## OsICl6 [C2/m]
r²SCAN+rVV10 results
principal component of the electric field gradient at the iodine site: 194 ×10²¹ V/m²
ηQ(I): 0.05
I quadrupolar coupling constant CQ (absolute value): 3223 MHz
frequency of the uppermost I NQR line: 966 MHz

## TlCr2SnO8 (thallium chromium tin oxide) [C2/m]
r²SCAN+U results
principal component of the electric field gradient at the tin site: 1.60 ×10²¹ V/m²
ηQ(Sn): 0.24

## YMgPd2As2 [P63/mmc]
r²SCAN results
principal component of the electric field gradient at the arsenic site: 7.69 ×10²¹ V/m²
ηQ(As): 0.00
As quadrupolar coupling constant CQ (absolute value): 57.8 MHz
frequency of the uppermost As NQR line: 28.9 MHz

## CaAg5Ga7 intermetallic [Imm2]
r²SCAN results
principal component of the electric field gradient at the calcium site: -0.66 ×10²¹ V/m²
ηQ(Ca): 0.04
Ca quadrupolar coupling constant CQ (absolute value): 0.647 MHz
frequency of the uppermost Ca NQR line: 0.139 MHz

## YRuRh2B [P4/mmm]
r²SCAN results
principal component of the electric field gradient at the yttrium site: 0.54 ×10²¹ V/m²
ηQ(Y): 0.00
principal component of the electric field gradient at the ruthenium site: -9.08 ×10²¹ V/m²
ηQ(Ru): 0.00
Ru quadrupolar coupling constant CQ (absolute value): 101 MHz
frequency of the uppermost Ru NQR line: 30.3 MHz

## Cs2MgPd3F12 [R-3m]
r²SCAN results
principal component of the electric field gradient at the cesium site: 2.79 ×10²¹ V/m²
ηQ(Cs): 0.04
Cs quadrupolar coupling constant CQ (absolute value): 0.231 MHz
frequency of the uppermost Cs NQR line: 0.049 MHz
principal component of the electric field gradient at the magnesium site: 1.05 ×10²¹ V/m²
ηQ(Mg): 0.17

## Cs2Li2NpTe4 (cesium lithium neptunium telluride) [C2/m]
r²SCAN+rVV10 results
principal component of the electric field gradient at the cesium site: -4.50 ×10²¹ V/m²
ηQ(Cs): 0.06
Cs quadrupolar coupling constant CQ (absolute value): 0.373 MHz
frequency of the uppermost Cs NQR line: 0.080 MHz
principal component of the electric field gradient at the lithium site: -0.032 ×10²¹ V/m²
ηQ(Li): 0.63

## Cs2KAu3As2 [R-3m]
r²SCAN+rVV10 results
principal component of the electric field gradient at the cesium site: 2.27 ×10²¹ V/m²
ηQ(Cs): 0.00
Cs quadrupolar coupling constant CQ (absolute value): 0.188 MHz
frequency of the uppermost Cs NQR line: 0.040 MHz
principal component of the electric field gradient at the potassium site: -1.43 ×10²¹ V/m²
ηQ(K): 0.00

## RbKOs2O8 (rubidium potassium osmium oxide) [I-4m2]
r²SCAN results
principal component of the electric field gradient at the rubidium site: 2.80 ×10²¹ V/m²
ηQ(Rb): 0.00
Rb quadrupolar coupling constant CQ (absolute value): 9.03 MHz
frequency of the uppermost Rb NQR line: 4.51 MHz
principal component of the electric field gradient at the potassium site: 0.58 ×10²¹ V/m²
ηQ(K): 0.00

## Sr3Mn2ZrO9 [P-3m1]
r²SCAN+U results
principal component of the electric field gradient at the manganese site: 0.056 ×10²¹ V/m²
ηQ(Mn): 0.00
Mn quadrupolar coupling constant CQ (absolute value): 0.445 MHz
frequency of the uppermost Mn NQR line: 0.133 MHz
principal component of the electric field gradient at the zirconium site: -1.49 ×10²¹ V/m²
ηQ(Zr): 0.00

## TiIrTe4 (titanium iridium telluride) [P2/m]
r²SCAN+rVV10 results
principal component of the electric field gradient at the titanium site: -4.08 ×10²¹ V/m²
ηQ(Ti): 0.20
Ti quadrupolar coupling constant CQ (absolute value): 24.4 MHz
frequency of the uppermost Ti NQR line: 5.20 MHz

## FrTl3Cl8 (francium thallium chloride) [P-3m1]
r²SCAN+rVV10 results
principal component of the electric field gradient at the francium site: -21.0 ×10²¹ V/m²
ηQ(Fr): 0.00

## C11H7NO6 [P-1]
r²SCAN+rVV10 results
principal component of the electric field gradient at the nitrogen site: -2.16 ×10²¹ V/m²
ηQ(N): 0.27
N quadrupolar coupling constant CQ (absolute value): 1.07 MHz
frequency of the uppermost N NQR line: 0.873 MHz

## Cs3Ag2HgF9 (cesium silver mercury fluoride) [P-3m1]
r²SCAN results
principal component of the electric field gradient at the silver site: 3.45 ×10²¹ V/m²
ηQ(Ag): 0.02

## RbAmO2 (rubidium americium oxide) [P63/mmc]
r²SCAN results
principal component of the electric field gradient at the rubidium site: -10.4 ×10²¹ V/m²
ηQ(Rb): 0.00
Rb quadrupolar coupling constant CQ (absolute value): 33.5 MHz
frequency of the uppermost Rb NQR line: 16.7 MHz
principal component of the electric field gradient at the oxygen site: 1.22 ×10²¹ V/m²
ηQ(O): 0.00

## Nd3S4 [I-43d]
r²SCAN results
principal component of the electric field gradient at the sulfur site: 1.70 ×10²¹ V/m²
ηQ(S): 0.00
S quadrupolar coupling constant CQ (absolute value): 2.85 MHz
frequency of the uppermost S NQR line: 1.43 MHz

## AlTi4C2P [P-6m2]
r²SCAN results
principal component of the electric field gradient at the phosphorus site: -3.74 ×10²¹ V/m²
ηQ(P): 0.00

## Ca6Ag2AuN (calcium silver gold nitride) [P21/c]
r²SCAN results
principal component of the electric field gradient at the silver site: 3.35 ×10²¹ V/m²
ηQ(Ag): 0.44
principal component of the electric field gradient at the nitrogen site: 0.52 ×10²¹ V/m²
ηQ(N): 0.66
N quadrupolar coupling constant CQ (absolute value): 0.257 MHz
frequency of the uppermost N NQR line: 0.235 MHz

## Sc3Te [P21/m]
r²SCAN results
principal component of the electric field gradient at the tellurium site: -13.5 ×10²¹ V/m²
ηQ(Te): 0.48

## Rh2AgZn3 intermetallic [Cmmm]
r²SCAN results
principal component of the electric field gradient at the rhodium site: -0.38 ×10²¹ V/m²
ηQ(Rh): 0.10
principal component of the electric field gradient at the silver site: 9.55 ×10²¹ V/m²
ηQ(Ag): 0.21

## Sr3GeS4 [Pmmm]
r²SCAN+rVV10 results
principal component of the electric field gradient at the germanium site: 0.98 ×10²¹ V/m²
ηQ(Ge): 0.33
Ge quadrupolar coupling constant CQ (absolute value): 4.66 MHz
frequency of the uppermost Ge NQR line: 0.770 MHz

## CuS2O4P2F12 [Fdd2]
r²SCAN results
principal component of the electric field gradient at the copper site: -21.1 ×10²¹ V/m²
ηQ(Cu): 0.02
Cu quadrupolar coupling constant CQ (absolute value): 112 MHz
frequency of the uppermost Cu NQR line: 56.2 MHz
principal component of the electric field gradient at the phosphorus site: 2.31 ×10²¹ V/m²
ηQ(P): 0.88

## Hf3ZrAl8 intermetallic [R3m]
r²SCAN results
principal component of the electric field gradient at the zirconium site: 0.28 ×10²¹ V/m²
ηQ(Zr): 0.00
Zr quadrupolar coupling constant CQ (absolute value): 1.21 MHz
frequency of the uppermost Zr NQR line: 0.363 MHz

## Mg2ZnGa2 intermetallic [Amm2]
r²SCAN results
principal component of the electric field gradient at the zinc site: 5.11 ×10²¹ V/m²
ηQ(Zn): 0.40
Zn quadrupolar coupling constant CQ (absolute value): 15.1 MHz
frequency of the uppermost Zn NQR line: 4.39 MHz

## Ba2SrMoO6 (barium strontium molybdenum oxide) [P21/c]
r²SCAN results
principal component of the electric field gradient at the barium site: -6.44 ×10²¹ V/m²
ηQ(Ba): 0.30
Ba quadrupolar coupling constant CQ (absolute value): 36.8 MHz
frequency of the uppermost Ba NQR line: 18.7 MHz
principal component of the electric field gradient at the strontium site: -1.88 ×10²¹ V/m²
ηQ(Sr): 0.72

## copper indium selenophosphate (CuInP2Se6) [P-31c]
r²SCAN+rVV10 results
principal component of the electric field gradient at the copper site: -1.84 ×10²¹ V/m²
ηQ(Cu): 0.00
Cu quadrupolar coupling constant CQ (absolute value): 9.80 MHz
frequency of the uppermost Cu NQR line: 4.90 MHz
principal component of the electric field gradient at the indium site: -1.36 ×10²¹ V/m²
ηQ(In): 0.00

## LaTa2Ni9 [R-3m]
r²SCAN results
principal component of the electric field gradient at the lanthanum site: -1.33 ×10²¹ V/m²
ηQ(La): 0.00
La quadrupolar coupling constant CQ (absolute value): 6.64 MHz
frequency of the uppermost La NQR line: 1.42 MHz
principal component of the electric field gradient at the tantalum site: 10.2 ×10²¹ V/m²
ηQ(Ta): 0.00

## ScRhPd2 intermetallic [P4/mmm]
r²SCAN results
principal component of the electric field gradient at the scandium site: 0.42 ×10²¹ V/m²
ηQ(Sc): 0.00
Sc quadrupolar coupling constant CQ (absolute value): 2.24 MHz
frequency of the uppermost Sc NQR line: 0.480 MHz
principal component of the electric field gradient at the rhodium site: -4.01 ×10²¹ V/m²
ηQ(Rh): 0.00

## TiSi2-type Al2Ru
r²SCAN results
principal component of the electric field gradient at the ruthenium site: -5.92 ×10²¹ V/m²
ηQ(Ru): 0.76
Ru quadrupolar coupling constant CQ (absolute value): 65.9 MHz
frequency of the uppermost Ru NQR line: 18.1 MHz
principal component of the electric field gradient at the aluminum site: -1.97 ×10²¹ V/m²
ηQ(Al): 0.22

## TiCoAs [Pnma]
r²SCAN results
principal component of the electric field gradient at the titanium site: -2.42 ×10²¹ V/m²
ηQ(Ti): 0.12
Ti quadrupolar coupling constant CQ (absolute value): 14.4 MHz
frequency of the uppermost Ti NQR line: 3.09 MHz
principal component of the electric field gradient at the cobalt site: 1.24 ×10²¹ V/m²
ηQ(Co): 0.39

## RbBaAg2Te4 (rubidium barium silver telluride) [I4mm]
r²SCAN+rVV10 results
principal component of the electric field gradient at the rubidium site: -0.31 ×10²¹ V/m²
ηQ(Rb): 0.00
Rb quadrupolar coupling constant CQ (absolute value): 0.987 MHz
frequency of the uppermost Rb NQR line: 0.494 MHz
principal component of the electric field gradient at the silver site: -3.25 ×10²¹ V/m²
ηQ(Ag): 0.95

## K4HgBr6 (potassium mercury bromide) [P4/mnc]
r²SCAN+rVV10 results
principal component of the electric field gradient at the potassium site: -0.68 ×10²¹ V/m²
ηQ(K): 0.38
K quadrupolar coupling constant CQ (absolute value): 0.997 MHz
frequency of the uppermost K NQR line: 0.511 MHz